Computed values

PBE run on Cd5HgSe3Te3 (space group Cm), (010) slab, 20.0 Å thin film (remark: doubtful: it includes the strain energy of another functional's geometry) finished: surface energy per unit area = 0.19 J m-2
r2SCAN run on Rb2PdC2 (space group P-3m1), (11-20) surface, 10.7 Å film finished: surface energy per unit area = 0.34 J m-2
CHGNet 0.3.0 (machine-learned potential) run on HfO2 (space group P42/nmc), (100) surface, 7.1 Å film finished: surface energy per unit area = 0.76 J m-2
r2SCAN+rVV10 run on PdNiGeSi (space group P21/m), (001) slab, 6.0 Å thin film finished: surface energy per unit area = 1.63 J m-2